First-principles data

Li5 Na1 O6 (No. 155) | MACE-MPA-0+D3(BJ) (machine-learned potential) (remark: doubtful: the cell and its end members may not have kept one structure) | ΔE_mix vs. P-6m2 LiO and P-6m2 NaO: 54.42 meV atom⁻¹